Relaxed structures from a DFT study of an adlayer of CH3 on Al/Cu-terminated η2-CuAl(001) (axes b < c < a)

They can include metastable forms and reference structures, such as a clean host or a free molecule. Learned potentials proposed many of the starting structures, and made any amorphous part.

A slab (Al60C12Cu55H36), relaxed in rev-vdW-DF2 with the first 80 atoms held:
163
Lattice="11.861 0 0 -5.7262 10.3872 0 0 0 27.5" pbc="T T F"
Al 3.222 1.439 6
Cu 5.719 1.651 6.026
Al -0.295 3.516 6
Cu 2.202 3.728 6.026
Al 8.048 5.594 6
Cu -1.315 5.806 6.026
Al 4.531 7.671 6
Cu 7.028 7.883 6.026
Al 1.013 9.749 6
Cu 3.511 9.961 6.026
Al 8.217 1.863 6.053
Al 4.699 3.94 6.053
Al 1.182 6.018 6.053
Al -2.335 8.095 6.053
Al 6.008 10.173 6.053
Cu 1.074 1.818 7.314
Cu 9.417 3.895 7.314
Cu 5.9 5.973 7.314
Cu 2.382 8.05 7.314
Cu -1.135 10.128 7.314
Cu 10.333 1.429 7.399
Cu 6.815 3.507 7.399
Cu 3.298 5.584 7.399
Cu -0.219 7.662 7.399
Cu -3.737 9.739 7.399
Al 5.745 1.694 8.638
Al 2.228 3.772 8.638
Al -1.29 5.849 8.638
Al 7.054 7.926 8.638
Al 3.536 10.004 8.638
Al 2.954 0.985 8.86
Al -0.563 3.063 8.86
Al 7.78 5.14 8.86
Al 4.263 7.217 8.86
Al 0.745 9.295 8.86
Al 0.163 0.276 9.083
Al 8.507 2.353 9.083
Al 4.989 4.431 9.083
Al 1.472 6.508 9.083
Al -2.046 8.586 9.083
Cu 7.436 0.541 10.321
Cu 3.919 2.618 10.321
Cu 0.401 4.696 10.321
Cu -3.116 6.773 10.321
Cu 5.227 8.851 10.321
Cu 4.834 0.152 10.406
Cu 1.317 2.229 10.406
Cu -2.201 4.307 10.406
Cu 6.143 6.384 10.406
Cu 2.625 8.462 10.406
Al 9.552 0.107 11.668
Cu 0.189 0.319 11.694
Al 2.686 0.531 11.72
Al 6.035 2.185 11.668
Cu 8.532 2.397 11.694
Al -0.832 2.608 11.72
Al 2.517 4.262 11.668
Cu 5.015 4.474 11.694
Al 7.512 4.686 11.72
Al -1 6.34 11.668
Cu 1.497 6.551 11.694
Al 3.995 6.763 11.72
Al -4.518 8.417 11.668
Cu -2.02 8.629 11.694
Al 0.477 8.841 11.72
Cu 7.404 0.486 12.982
Cu 3.886 2.564 12.982
Cu 0.369 4.641 12.982
Cu -3.148 6.718 12.982
Cu 5.195 8.796 12.982
Cu 4.802 0.097 13.067
Cu 1.284 2.175 13.067
Cu -2.233 4.252 13.067
Cu 6.111 6.33 13.067
Cu 2.593 8.407 13.067
Al 0.214 0.362 14.305
Al 8.557 2.44 14.305
Al 5.04 4.517 14.305
Al 1.523 6.595 14.305
Al -1.995 8.672 14.305
Al 5.775 1.743 14.53
Al 7.084 7.975 14.531
Al 2.938 0.97 14.612
Al -0.58 3.033 14.596
Al 2.201 3.806 14.616
Al 7.772 5.118 14.61
Al -1.247 5.838 14.62
Al 3.55 10.027 14.578
Al 4.281 7.228 14.745
Al 0.745 9.316 14.742
Cu 10.264 1.313 16.017
Cu 6.764 3.325 16.012
Cu -0.347 7.53 16.047
Cu -3.869 9.607 16.012
Cu 7.688 0.913 16.105
Cu 4.199 3.041 16.072
Cu 3.241 5.411 16.053
Cu -2.88 7.222 16.075
Cu 5.433 9.251 16.105
Cu 0.74 5.271 16.307
Cu 3.063 1.11 16.978
Cu -0.445 3.267 16.982
Cu 7.843 5.292 16.975
Cu 4.075 7.438 17.172
Cu 1.046 9.223 17.167
Al 5.381 4.98 17.444
Al -1.754 9.189 17.448
Al 0.498 0.881 17.459
Al 5.598 1.391 17.471
Al 8.873 2.936 17.461
Al 2.082 3.452 17.506
Al -1.499 5.57 17.514
Al 6.866 7.653 17.471
Al 3.519 9.968 17.628
Al 1.696 6.848 18.299
H 4.64 7.371 19.104
H 0.707 9.679 19.099
C 3.611 6.985 19.168
C 0.868 8.591 19.153
C 5.844 1.629 19.438
C 2.603 3.191 19.414
C 5.796 4.859 19.41
C -1.957 5.882 19.429
C 6.968 7.993 19.436
H -0.086 8.152 19.443
C -2.051 9.476 19.418
C 0.436 0.898 19.456
H 3.134 2.234 19.504
C 8.914 2.884 19.458
H 6.812 4.453 19.498
H -3.051 5.884 19.527
H 3.694 5.94 19.465
H -2.875 10.193 19.517
H 6.336 2.585 19.614
H 0.491 4.823 19.643
H -4.335 8.914 19.596
C 3.632 10.156 19.604
H -0.111 1.794 19.789
H 9.962 2.824 19.791
H 3.283 3.976 19.759
H -1.593 6.85 19.787
H 11.811 0.02 19.886
H 9.889 0.684 19.857
H 6.471 0.864 19.913
H 1.442 0.967 19.883
H 8.368 2.041 19.884
H 8.502 3.803 19.888
C 1.038 5.744 19.861
H 5.804 5.841 19.889
H 5.997 8.126 19.931
H -1.182 9.922 19.907
H 4.883 1.645 19.967
H 5.133 4.204 19.988
H 7.497 7.186 19.956
H 3.18 7.559 19.998
H 1.577 8.487 19.984
H -2.332 8.577 19.978
H 1.736 3.163 20.08
H -1.56 5.098 20.081
H 4.179 9.325 20.066
H 2.642 10.214 20.072
H 1.904 5.476 20.48
H 0.39 6.379 20.477

A slab (Al60C12Cu55H36), relaxed in rev-vdW-DF2 with the first 80 atoms held:
163
Lattice="11.861 0 0 -5.7262 10.3872 0 0 0 27.5" pbc="T T F"
Al 3.222 1.439 6
Cu 5.719 1.651 6.026
Al -0.295 3.516 6
Cu 2.202 3.728 6.026
Al 8.048 5.594 6
Cu -1.315 5.806 6.026
Al 4.531 7.671 6
Cu 7.028 7.883 6.026
Al 1.013 9.749 6
Cu 3.511 9.961 6.026
Al 8.217 1.863 6.053
Al 4.699 3.94 6.053
Al 1.182 6.018 6.053
Al -2.335 8.095 6.053
Al 6.008 10.173 6.053
Cu 1.074 1.818 7.314
Cu 9.417 3.895 7.314
Cu 5.9 5.973 7.314
Cu 2.382 8.05 7.314
Cu -1.135 10.128 7.314
Cu 10.333 1.429 7.399
Cu 6.815 3.507 7.399
Cu 3.298 5.584 7.399
Cu -0.219 7.662 7.399
Cu -3.737 9.739 7.399
Al 5.745 1.694 8.638
Al 2.228 3.772 8.638
Al -1.29 5.849 8.638
Al 7.054 7.926 8.638
Al 3.536 10.004 8.638
Al 2.954 0.985 8.86
Al -0.563 3.063 8.86
Al 7.78 5.14 8.86
Al 4.263 7.217 8.86
Al 0.745 9.295 8.86
Al 0.163 0.276 9.083
Al 8.507 2.353 9.083
Al 4.989 4.431 9.083
Al 1.472 6.508 9.083
Al -2.046 8.586 9.083
Cu 7.436 0.541 10.321
Cu 3.919 2.618 10.321
Cu 0.401 4.696 10.321
Cu -3.116 6.773 10.321
Cu 5.227 8.851 10.321
Cu 4.834 0.152 10.406
Cu 1.317 2.229 10.406
Cu -2.201 4.307 10.406
Cu 6.143 6.384 10.406
Cu 2.625 8.462 10.406
Al 9.552 0.107 11.668
Cu 0.189 0.319 11.694
Al 2.686 0.531 11.72
Al 6.035 2.185 11.668
Cu 8.532 2.397 11.694
Al -0.832 2.608 11.72
Al 2.517 4.262 11.668
Cu 5.015 4.474 11.694
Al 7.512 4.686 11.72
Al -1 6.34 11.668
Cu 1.497 6.551 11.694
Al 3.995 6.763 11.72
Al -4.518 8.417 11.668
Cu -2.02 8.629 11.694
Al 0.477 8.841 11.72
Cu 7.404 0.486 12.982
Cu 3.886 2.564 12.982
Cu 0.369 4.641 12.982
Cu -3.148 6.718 12.982
Cu 5.195 8.796 12.982
Cu 4.802 0.097 13.067
Cu 1.284 2.175 13.067
Cu -2.233 4.252 13.067
Cu 6.111 6.33 13.067
Cu 2.593 8.407 13.067
Al 0.214 0.362 14.305
Al 8.557 2.44 14.305
Al 5.04 4.517 14.305
Al 1.523 6.595 14.305
Al -1.995 8.672 14.305
Al 3.556 10.073 14.518
Al 2.944 0.966 14.639
Al 5.73 1.729 14.579
Al -0.576 3.038 14.622
Al 2.251 3.792 14.565
Al -1.269 5.86 14.567
Al 7.79 5.134 14.694
Al 4.26 7.226 14.691
Al 7.049 7.89 14.665
Al 0.761 9.296 14.723
Cu 3.227 5.421 16.032
Cu -0.287 7.469 16.03
Cu 5.433 9.293 16.02
Cu 7.594 0.945 16.078
Cu 10.196 1.27 16.058
Cu 4.14 3.025 16.078
Cu 6.723 3.362 16.057
Cu 0.674 5.093 16.067
Cu -2.798 7.212 16.112
Cu -3.847 9.567 16.105
Cu 3.031 1.11 17.037
Cu -0.511 3.177 17.003
Cu 7.84 5.283 17.091
Cu 4.396 7.325 17.089
Cu 0.525 9.507 17.137
Al 3.218 9.697 17.405
Al 0.478 0.866 17.53
Al 8.808 2.876 17.529
Al 2.029 3.459 17.509
Al 5.239 4.867 17.515
Al -1.361 5.521 17.495
Al 1.847 7.03 17.455
Al 6.871 7.484 17.534
Al 5.563 1.564 17.592
Al -1.944 9.162 17.859
C 5.469 8.059 18.916
H 8.329 5.267 19.032
C 7.836 6.25 18.979
H 4.42 7.702 19.016
H 5.423 9.142 18.969
C -0.131 9.037 19.054
H 0.955 9.196 19.131
H -3.254 6.957 19.288
H -0.303 7.989 19.315
C 2.028 6.854 19.446
C 3.231 10.098 19.369
C 0.305 0.894 19.535
C 8.675 2.821 19.53
C 2.049 3.536 19.504
C 5.111 4.796 19.507
C -1.078 5.489 19.48
H 9.709 0.472 19.594
C 5.573 1.684 19.584
H 2.941 6.277 19.639
H -3.997 9.056 19.61
C -2.906 9.164 19.631
H 7.987 0.119 19.672
H -0.093 5.044 19.659
H 7.045 6.197 19.727
H -0.355 1.734 19.803
H 4.369 4.064 19.83
H 5.934 7.68 19.838
H -0.571 9.689 19.809
H 8.068 1.987 19.881
H 2.691 2.73 19.891
H 5.93 2.651 19.934
H 1.037 3.358 19.887
H 2.404 4.485 19.909
H 4.825 5.766 19.936
H 1.201 6.346 19.949
H 2.147 7.828 19.93
H 6.208 0.919 20.042
H 1.292 1.113 19.958
H 4.549 1.545 19.968
H 9.676 2.71 19.973
H 8.225 3.728 19.956
H 6.071 4.511 19.955
H -1.813 4.84 19.967
H -1.117 6.459 19.996
H 3.442 9.229 20.002
H -2.707 10.174 20.032
H 11.79 0.006 20.054
H -2.494 8.45 20.362

A slab (Al60C12Cu55H36), relaxed in rev-vdW-DF2 with the first 80 atoms held:
163
Lattice="11.861 0 0 -5.7262 10.3872 0 0 0 27.5" pbc="T T F"
Al 3.222 1.439 6
Cu 5.719 1.651 6.026
Al -0.295 3.516 6
Cu 2.202 3.728 6.026
Al 8.048 5.594 6
Cu -1.315 5.806 6.026
Al 4.531 7.671 6
Cu 7.028 7.883 6.026
Al 1.013 9.749 6
Cu 3.511 9.961 6.026
Al 8.217 1.863 6.053
Al 4.699 3.94 6.053
Al 1.182 6.018 6.053
Al -2.335 8.095 6.053
Al 6.008 10.173 6.053
Cu 1.074 1.818 7.314
Cu 9.417 3.895 7.314
Cu 5.9 5.973 7.314
Cu 2.382 8.05 7.314
Cu -1.135 10.128 7.314
Cu 10.333 1.429 7.399
Cu 6.815 3.507 7.399
Cu 3.298 5.584 7.399
Cu -0.219 7.662 7.399
Cu -3.737 9.739 7.399
Al 5.745 1.694 8.638
Al 2.228 3.772 8.638
Al -1.29 5.849 8.638
Al 7.054 7.926 8.638
Al 3.536 10.004 8.638
Al 2.954 0.985 8.86
Al -0.563 3.063 8.86
Al 7.78 5.14 8.86
Al 4.263 7.217 8.86
Al 0.745 9.295 8.86
Al 0.163 0.276 9.083
Al 8.507 2.353 9.083
Al 4.989 4.431 9.083
Al 1.472 6.508 9.083
Al -2.046 8.586 9.083
Cu 7.436 0.541 10.321
Cu 3.919 2.618 10.321
Cu 0.401 4.696 10.321
Cu -3.116 6.773 10.321
Cu 5.227 8.851 10.321
Cu 4.834 0.152 10.406
Cu 1.317 2.229 10.406
Cu -2.201 4.307 10.406
Cu 6.143 6.384 10.406
Cu 2.625 8.462 10.406
Al 9.552 0.107 11.668
Cu 0.189 0.319 11.694
Al 2.686 0.531 11.72
Al 6.035 2.185 11.668
Cu 8.532 2.397 11.694
Al -0.832 2.608 11.72
Al 2.517 4.262 11.668
Cu 5.015 4.474 11.694
Al 7.512 4.686 11.72
Al -1 6.34 11.668
Cu 1.497 6.551 11.694
Al 3.995 6.763 11.72
Al -4.518 8.417 11.668
Cu -2.02 8.629 11.694
Al 0.477 8.841 11.72
Cu 7.404 0.486 12.982
Cu 3.886 2.564 12.982
Cu 0.369 4.641 12.982
Cu -3.148 6.718 12.982
Cu 5.195 8.796 12.982
Cu 4.802 0.097 13.067
Cu 1.284 2.175 13.067
Cu -2.233 4.252 13.067
Cu 6.111 6.33 13.067
Cu 2.593 8.407 13.067
Al 0.214 0.362 14.305
Al 8.557 2.44 14.305
Al 5.04 4.517 14.305
Al 1.523 6.595 14.305
Al -1.995 8.672 14.305
Al 3.555 10.072 14.52
Al 2.944 0.965 14.638
Al 5.729 1.728 14.579
Al -0.576 3.038 14.621
Al 2.251 3.792 14.565
Al -1.27 5.859 14.567
Al 7.79 5.133 14.693
Al 4.259 7.225 14.69
Al 7.048 7.889 14.665
Al 0.76 9.296 14.723
Cu 3.226 5.421 16.032
Cu -0.288 7.468 16.03
Cu 5.432 9.293 16.02
Cu 7.594 0.945 16.078
Cu 10.196 1.27 16.057
Cu 4.139 3.025 16.078
Cu 6.722 3.362 16.056
Cu 0.674 5.093 16.067
Cu -2.799 7.213 16.111
Cu -3.849 9.568 16.103
Cu 3.029 1.11 17.036
Cu -0.512 3.176 17.002
Cu 7.838 5.283 17.09
Cu 4.396 7.325 17.087
Cu 0.524 9.506 17.137
Al 3.218 9.698 17.406
Al 0.476 0.866 17.528
Al 8.806 2.876 17.526
Al 2.028 3.458 17.509
Al 5.239 4.867 17.517
Al -1.361 5.521 17.493
Al 1.845 7.03 17.456
Al 6.871 7.485 17.531
Al 5.56 1.561 17.591
Al -1.941 9.162 17.851
C 5.473 8.06 18.915
H 8.342 5.274 19.032
C 7.832 6.249 18.977
H 4.423 7.704 19.013
H 5.427 9.144 18.969
C -0.13 9.038 19.054
H 0.955 9.199 19.142
H -3.271 6.968 19.292
H -0.303 7.99 19.314
C 2.03 6.861 19.448
C 3.235 10.101 19.369
C 0.304 0.897 19.533
C 8.67 2.823 19.526
C 2.043 3.54 19.503
C 5.106 4.795 19.508
C -1.079 5.492 19.478
H 9.71 0.479 19.591
C 5.568 1.683 19.582
H 2.943 6.286 19.644
H -3.997 9.06 19.594
C -2.906 9.168 19.62
H 7.99 0.119 19.674
H -0.089 5.06 19.658
H 7.037 6.182 19.719
H -0.356 1.737 19.8
H 4.362 4.064 19.829
H 5.936 7.68 19.838
H -0.579 9.691 19.803
H 8.062 1.989 19.875
H 2.683 2.736 19.897
H 5.925 2.65 19.933
H 1.029 3.365 19.883
H 8.217 3.73 19.949
H 2.396 4.491 19.905
H 4.822 5.764 19.938
H 2.151 7.838 19.926
H 6.203 0.918 20.042
H 1.291 1.117 19.956
H 4.544 1.544 19.966
H 9.67 2.714 19.973
H 6.065 4.507 19.958
H -1.806 4.835 19.966
H 1.205 6.357 19.958
H -1.13 6.463 19.992
H 3.452 9.235 20.002
H -2.709 10.179 20.021
H 11.789 0.009 20.053
H -2.498 8.456 20.356

A slab (Al60C12Cu55H36), relaxed in rev-vdW-DF2 with the first 80 atoms held:
163
Lattice="11.861 0 0 -5.7262 10.3872 0 0 0 27.5" pbc="T T F"
Al 3.222 1.439 6
Cu 5.719 1.651 6.026
Al -0.295 3.516 6
Cu 2.202 3.728 6.026
Al 8.048 5.594 6
Cu -1.315 5.806 6.026
Al 4.531 7.671 6
Cu 7.028 7.883 6.026
Al 1.013 9.749 6
Cu 3.511 9.961 6.026
Al 8.217 1.863 6.053
Al 4.699 3.94 6.053
Al 1.182 6.018 6.053
Al -2.335 8.095 6.053
Al 6.008 10.173 6.053
Cu 1.074 1.818 7.314
Cu 9.417 3.895 7.314
Cu 5.9 5.973 7.314
Cu 2.382 8.05 7.314
Cu -1.135 10.128 7.314
Cu 10.333 1.429 7.399
Cu 6.815 3.507 7.399
Cu 3.298 5.584 7.399
Cu -0.219 7.662 7.399
Cu -3.737 9.739 7.399
Al 5.745 1.694 8.638
Al 2.228 3.772 8.638
Al -1.29 5.849 8.638
Al 7.054 7.926 8.638
Al 3.536 10.004 8.638
Al 2.954 0.985 8.86
Al -0.563 3.063 8.86
Al 7.78 5.14 8.86
Al 4.263 7.217 8.86
Al 0.745 9.295 8.86
Al 0.163 0.276 9.083
Al 8.507 2.353 9.083
Al 4.989 4.431 9.083
Al 1.472 6.508 9.083
Al -2.046 8.586 9.083
Cu 7.436 0.541 10.321
Cu 3.919 2.618 10.321
Cu 0.401 4.696 10.321
Cu -3.116 6.773 10.321
Cu 5.227 8.851 10.321
Cu 4.834 0.152 10.406
Cu 1.317 2.229 10.406
Cu -2.201 4.307 10.406
Cu 6.143 6.384 10.406
Cu 2.625 8.462 10.406
Al 9.552 0.107 11.668
Cu 0.189 0.319 11.694
Al 2.686 0.531 11.72
Al 6.035 2.185 11.668
Cu 8.532 2.397 11.694
Al -0.832 2.608 11.72
Al 2.517 4.262 11.668
Cu 5.015 4.474 11.694
Al 7.512 4.686 11.72
Al -1 6.34 11.668
Cu 1.497 6.551 11.694
Al 3.995 6.763 11.72
Al -4.518 8.417 11.668
Cu -2.02 8.629 11.694
Al 0.477 8.841 11.72
Cu 7.404 0.486 12.982
Cu 3.886 2.564 12.982
Cu 0.369 4.641 12.982
Cu -3.148 6.718 12.982
Cu 5.195 8.796 12.982
Cu 4.802 0.097 13.067
Cu 1.284 2.175 13.067
Cu -2.233 4.252 13.067
Cu 6.111 6.33 13.067
Cu 2.593 8.407 13.067
Al 0.214 0.362 14.305
Al 8.557 2.44 14.305
Al 5.04 4.517 14.305
Al 1.523 6.595 14.305
Al -1.995 8.672 14.305
Al 5.776 1.742 14.529
Al 7.086 7.974 14.532
Al 2.937 0.972 14.613
Al -0.579 3.033 14.596
Al 2.203 3.808 14.615
Al 7.77 5.119 14.609
Al -1.248 5.835 14.621
Al 3.551 10.026 14.578
Al 4.281 7.228 14.748
Al 0.745 9.315 14.739
Cu 10.265 1.312 16.017
Cu 6.767 3.323 16.011
Cu -0.349 7.53 16.043
Cu -3.866 9.606 16.013
Cu 7.691 0.91 16.105
Cu 4.201 3.04 16.07
Cu 3.24 5.412 16.058
Cu -2.877 7.221 16.078
Cu 5.437 9.25 16.105
Cu 0.74 5.269 16.306
Cu 3.072 1.104 16.978
Cu -0.444 3.265 16.983
Cu 7.852 5.287 16.975
Cu 4.095 7.43 17.181
Cu 1.061 9.21 17.158
Al 5.387 4.979 17.441
Al 0.499 0.877 17.458
Al 5.603 1.389 17.469
Al 8.876 2.936 17.464
Al 2.08 3.446 17.497
Al -1.495 5.574 17.522
Al 6.87 7.65 17.474
Al -1.75 9.185 17.451
Al 3.526 9.963 17.628
Al 1.735 6.824 18.298
H 4.666 7.389 19.13
C 0.883 8.56 19.137
H 0.706 9.646 19.073
C 3.643 6.988 19.183
C 5.853 1.611 19.438
C 2.626 3.151 19.393
C 5.818 4.851 19.404
C -1.914 5.881 19.448
C 6.988 7.993 19.438
H -0.069 8.112 19.422
C -2.032 9.458 19.425
C 0.438 0.887 19.455
H 3.138 2.182 19.466
C 8.923 2.887 19.461
H 6.83 4.434 19.48
H 3.736 5.945 19.485
H -2.85 10.182 19.537
H 6.34 2.568 19.622
H 0.515 4.808 19.643
H -3.007 5.902 19.562
H -4.317 8.917 19.591
C 3.629 10.157 19.604
H 3.33 3.92 19.728
H -0.097 1.789 19.793
H 9.972 2.814 19.789
H -1.525 6.836 19.815
H 11.801 0.014 19.879
H 9.88 0.689 19.856
H 6.487 0.843 19.9
H 1.445 0.94 19.882
H 8.368 2.053 19.893
H 8.525 3.813 19.889
C 1.088 5.713 19.86
H 5.842 5.834 19.882
H 6.024 8.123 19.946
H -1.156 9.892 19.913
H 4.894 1.615 19.97
H 5.155 4.204 19.992
H 7.528 7.189 19.953
H 3.191 7.558 20.004
H 1.583 8.476 19.978
H -2.318 8.555 19.978
H 1.77 3.135 20.074
H -1.523 5.081 20.084
H 4.179 9.331 20.071
H 2.637 10.211 20.067
H 1.959 5.42 20.46
H 0.465 6.356 20.496

A slab (Al60C13Cu55H39), relaxed in rev-vdW-DF2 with the first 80 atoms held:
167
Lattice="11.861 0 0 -5.7262 10.3872 0 0 0 27.5" pbc="T T F"
Al 3.222 1.439 6
Cu 5.719 1.651 6.026
Al -0.295 3.516 6
Cu 2.202 3.728 6.026
Al 8.048 5.594 6
Cu -1.315 5.806 6.026
Al 4.531 7.671 6
Cu 7.028 7.883 6.026
Al 1.013 9.749 6
Cu 3.511 9.961 6.026
Al 8.217 1.863 6.053
Al 4.699 3.94 6.053
Al 1.182 6.018 6.053
Al -2.335 8.095 6.053
Al 6.008 10.173 6.053
Cu 1.074 1.818 7.314
Cu 9.417 3.895 7.314
Cu 5.9 5.973 7.314
Cu 2.382 8.05 7.314
Cu -1.135 10.128 7.314
Cu 10.333 1.429 7.399
Cu 6.815 3.507 7.399
Cu 3.298 5.584 7.399
Cu -0.219 7.662 7.399
Cu -3.737 9.739 7.399
Al 5.745 1.694 8.638
Al 2.228 3.772 8.638
Al -1.29 5.849 8.638
Al 7.054 7.926 8.638
Al 3.536 10.004 8.638
Al 2.954 0.985 8.86
Al -0.563 3.063 8.86
Al 7.78 5.14 8.86
Al 4.263 7.217 8.86
Al 0.745 9.295 8.86
Al 0.163 0.276 9.083
Al 8.507 2.353 9.083
Al 4.989 4.431 9.083
Al 1.472 6.508 9.083
Al -2.046 8.586 9.083
Cu 7.436 0.541 10.321
Cu 3.919 2.618 10.321
Cu 0.401 4.696 10.321
Cu -3.116 6.773 10.321
Cu 5.227 8.851 10.321
Cu 4.834 0.152 10.406
Cu 1.317 2.229 10.406
Cu -2.201 4.307 10.406
Cu 6.143 6.384 10.406
Cu 2.625 8.462 10.406
Al 9.552 0.107 11.668
Cu 0.189 0.319 11.694
Al 2.686 0.531 11.72
Al 6.035 2.185 11.668
Cu 8.532 2.397 11.694
Al -0.832 2.608 11.72
Al 2.517 4.262 11.668
Cu 5.015 4.474 11.694
Al 7.512 4.686 11.72
Al -1 6.34 11.668
Cu 1.497 6.551 11.694
Al 3.995 6.763 11.72
Al -4.518 8.417 11.668
Cu -2.02 8.629 11.694
Al 0.477 8.841 11.72
Cu 7.404 0.486 12.982
Cu 3.886 2.564 12.982
Cu 0.369 4.641 12.982
Cu -3.148 6.718 12.982
Cu 5.195 8.796 12.982
Cu 4.802 0.097 13.067
Cu 1.284 2.175 13.067
Cu -2.233 4.252 13.067
Cu 6.111 6.33 13.067
Cu 2.593 8.407 13.067
Al 0.214 0.362 14.305
Al 8.557 2.44 14.305
Al 5.04 4.517 14.305
Al 1.523 6.595 14.305
Al -1.995 8.672 14.305
Al 5.791 1.737 14.48
Al 2.247 3.822 14.55
Al -1.282 5.893 14.555
Al 7.059 7.941 14.622
Al 3.583 9.979 14.569
Al -0.56 3.049 14.663
Al 4.309 7.203 14.693
Al 0.72 9.316 14.692
Al 2.968 1 14.753
Al 7.81 5.228 15.032
Cu 7.693 0.914 15.976
Cu 10.194 1.278 15.973
Cu 4.125 3.007 15.999
Cu 6.685 3.346 15.971
Cu 0.666 5.106 16.065
Cu 3.192 5.465 16.054
Cu -2.832 7.161 16.064
Cu -0.308 7.511 16.065
Cu -3.809 9.593 16.061
Cu 5.472 9.297 16.192
Cu 6.705 7.259 17.02
Cu -0.529 3.189 17.051
Cu 0.814 9.444 17.092
Cu 3.02 1.122 17.235
Al 5.485 1.331 17.235
Cu 4.236 7.376 17.158
Al 0.53 0.937 17.29
Al 8.749 3 17.317
Al 5.261 4.918 17.408
Al 2.107 3.53 17.498
Al -1.323 5.567 17.481
Al -1.782 9.078 17.532
Al 1.744 7.089 17.589
Al 3.378 9.726 17.572
H 7.759 5.722 18.449
C 7.506 6.71 18.849
C 6.273 0.629 18.947
C -0.173 1.875 18.966
H -0.645 2.883 18.971
H -3.45 7.303 18.965
H 7.225 1.117 19.121
H 0.741 9.932 19.083
C 3.244 1.343 19.228
H 10.899 1.209 19.321
H 5.633 3.187 19.253
C 8.478 3.204 19.297
C 5.389 4.257 19.284
Al 5.798 7.956 19.268
C 2.021 4.162 19.38
H 3.867 2.2 19.496
H 8.37 4.264 19.541
H 2.637 5.061 19.466
C -1.299 5.475 19.484
C -1.736 8.687 19.49
C 3.424 10.169 19.531
H 3.675 0.439 19.647
H 0.992 4.444 19.624
C 1.521 7.313 19.568
H -4.383 10.002 19.617
H 2.264 1.475 19.688
H 0.619 1.956 19.718
H 7.579 2.715 19.677
H -1.51 7.642 19.686
H 9.049 0.849 19.751
H 5.569 0.881 19.752
H -1.119 4.447 19.82
H 4.442 4.367 19.821
H 0.727 8.043 19.773
H 9.338 2.834 19.87
H 6.167 4.732 19.888
H -0.477 6.09 19.856
H 7.141 6.472 19.87
H 2.462 7.729 19.94
H -2.228 5.809 19.958
H -2.684 8.925 19.981
H -0.959 9.27 20.001
H 2.608 9.652 20.047
H 4.356 9.838 20.001
H 2.365 3.444 20.13
H 1.317 6.42 20.162
C -5.087 9.402 20.205
H 3.979 6.307 20.452
C 4.706 7.087 20.689
H 6.136 10.088 20.778
H -4.487 8.85 20.952
H 4.19 7.878 21.255
H 5.453 6.642 21.373
